a (111) superlattice of perovskite BaTiO3 and CaTiO3, 3 and 1 cation planes in turn, stress-free; DFT-LDA (remark: not checked against measurements); formation energy relative to 0.75 perovskite BaTiO3 + 0.25 perovskite CaTiO3 128.6 meV per formula unit